compound & system & theory & remark & result \\
\hline
the first transition state in the aqueous cleavage of the Si-O bond of SiH3-OSiH3 (a cluster model of hydrogen silsesquioxane) by OH⁻ & 3 further explicit waters, etchant at 1 mol/L, associative path; at this point: Si-O forms and H transfer & ωB97M-V/SMD//B3LYP-D4 & - & Si(central)–O(leaving) Wiberg index 0.57; net atomic charge of the silicon centre from intrinsic atomic orbitals 1.00 e; charge of the departing O atom in the intrinsic atomic orbital basis -1.05 e; Wiberg index for the partially formed Si-O bond 0.30 \\
second intermediate in the aqueous cleavage of the Si-O bond of Si(OSiH3)2(OH)-OSiH3 (a cluster model of SiO2) by HF with acetic acid & 3 further explicit waters, etchant at 1 mol/L, its parts already together, associative path; at this point: adduct & ωB97M-V/SMD//B3LYP-D4 & - & Si(central)–O(leaving) Wiberg index 0.41; net atomic charge of the silicon centre from intrinsic atomic orbitals 1.92 e; charge of the departing O atom in the intrinsic atomic orbital basis -0.85 e; Wiberg bond index (WBI) for the new Si-F bond 0.51 \\
second intermediate in the aqueous cleavage of the Si-O bond of SiF3-OB(OH)2 (a cluster model of borosilicate glass) by H3PO4 & 3 further explicit waters, etchant at 1 mol/L, associative path; at this point: adduct & ωB97M-V/SMD//B3LYP-D4 & - & Si(central)–O(leaving) Wiberg index 0.53; net atomic charge of the silicon centre from intrinsic atomic orbitals 1.96 e; charge of the departing O atom in the intrinsic atomic orbital basis -0.85 e \\
second transition state for cleavage of the Si–O bond in the SiO$_{2}$ cluster model Si(OSiH$_{3}$)$_{3}$-OH by HF$_{2}$⁻ in water & 3 further explicit waters, etchant at 1 mol/L, associative path; at this point: 2 H transfers & ωB97M-V/SMD//B3LYP-D4 & - & Si(central)–O(leaving) Wiberg index 0.53; net atomic charge of the silicon centre from intrinsic atomic orbitals 1.89 e; charge of the departing O atom in the intrinsic atomic orbital basis -0.81 e \\
third transition state in the aqueous cleavage of the Si-O bond of Si(OSiH3)2F-OSiH3 (a cluster model of SiO2) by H2O2 (keeping its O-O bond) & 3 further explicit waters, etchant at 1 mol/L, associative path; at this point: Si-O breaks & ωB97M-V/SMD//B3LYP-D4 & - & Si(central)–O(leaving) Wiberg index 0.18; net atomic charge of the silicon centre from intrinsic atomic orbitals 1.95 e; charge of the departing O atom in the intrinsic atomic orbital basis -0.87 e \\
first transition state in the aqueous cleavage of the Si-O bond of SiF3-OPO(OH)2 (a cluster model of phosphosilicate glass) by HF with H3O⁺ & 3 further explicit waters, etchant at 1 mol/L, its parts already together, associative path; at this point: Si-F forms and H transfer & ωB97M-V/SMD//B3LYP-D4 & - & Si(central)–O(leaving) Wiberg index 0.70; net atomic charge of the silicon centre from intrinsic atomic orbitals 2.12 e; charge of the departing O atom in the intrinsic atomic orbital basis -0.97 e; Wiberg index for the partially formed Si-F bond 0.14 \\
the second transition state in the aqueous cleavage of the Si-O bond of Si(CH2Cl)(OH)2-OSiH3 (a cluster model of a low-k film or a silane's monolayer) by water (helped by H3PO4) & 3 further explicit waters, etchant at 1 mol/L, associative path; at this point: Si-O breaks and H transfer & ωB97M-V/SMD//B3LYP-D4 & - & Si(central)–O(leaving) Wiberg index 0.38; net atomic charge of the silicon centre from intrinsic atomic orbitals 1.78 e; charge of the departing O atom in the intrinsic atomic orbital basis -0.92 e \\
first transition state in the aqueous cleavage of the Si-O bond of SiF3-OH by H3PO4 & 3 further explicit waters, etchant at 1 mol/L, associative path; at this point: Si-O forms & ωB97M-V/SMD//B3LYP-D4 & the vibrations don't confirm a saddle & Si(central)–O(leaving) Wiberg index 0.83; net atomic charge of the silicon centre from intrinsic atomic orbitals 2.07 e; charge of the departing O atom in the intrinsic atomic orbital basis -0.92 e; Wiberg index for the partially formed Si-O bond 0.19 \\
fourth transition state in the aqueous cleavage of the Si-O bond of Si(OH)3-OSiH3 (a cluster model of SiO2) by H2F3⁻ & 3 further explicit waters, etchant at 1 mol/L, associative path; at this point: Si-O breaks & ωB97M-V/SMD//B3LYP-D4 & - & Si(central)–O(leaving) Wiberg index 0.23; net atomic charge of the silicon centre from intrinsic atomic orbitals 1.95 e; charge of the departing O atom in the intrinsic atomic orbital basis -0.88 e \\
intermediate in the aqueous cleavage of the Si-O bond of Si(NHSiH3)2(OH)-OSiH3 (a cluster model of silicon oxynitride) by water & 3 further explicit waters, in pure water, associative path; at this point: adduct & ωB97M-V/SMD//B3LYP-D4 & - & Si(central)–O(leaving) Wiberg index 0.50; net atomic charge of the silicon centre from intrinsic atomic orbitals 1.78 e; charge of the departing O atom in the intrinsic atomic orbital basis -1.02 e \\
second transition state in the aqueous cleavage of the Si-O bond of Si(OH)-O at a corner of the cage Si4O6, whose other corners bear H (a cluster model of SiO2) by HF & 3 further explicit waters, etchant at 1 mol/L, associative path; at this point: Si-O breaks and H transfer & ωB97M-V/SMD//B3LYP-D4 & - & Si(central)–O(leaving) Wiberg index 0.30; net atomic charge of the silicon centre from intrinsic atomic orbitals 1.93 e; charge of the departing O atom in the intrinsic atomic orbital basis -0.95 e \\
second intermediate in the aqueous cleavage of the Si-O bond of Si(OSiH3)2(OH)-OSiH3 (a cluster model of SiO2) by HF with H3O⁺ & 3 further explicit waters, etchant at 1 mol/L, its parts already together, associative path; at this point: adduct & ωB97M-V/SMD//B3LYP-D4 & - & Si(central)–O(leaving) Wiberg index 0.32; net atomic charge of the silicon centre from intrinsic atomic orbitals 1.94 e; charge of the departing O atom in the intrinsic atomic orbital basis -0.83 e; Wiberg bond index (WBI) for the new Si-F bond 0.54 \\